Computed values

Crystal & Case & Theory & Remark & ΔE [meV/Å²] & Change in electrostatic potential difference (top vacuum minus bottom vacuum) [V] & Mean electrostatic potential shift Δφ at the atoms of PtSe2 minus that at the atoms of the polar layer [V] \\
\hline
van der Waals heterostructure of monolayer PtSe2 on polar monolayer Ga2S3 (α-In2Se3 structure) & (1×1)/(1×1) heterostructure, polar layer lattice-matched by strain, upon switching its polarization from away from to toward PtSe2 & rev-vdW-DF2 & not checked against measurements & 2.43 & 2.399 & 1.084 \\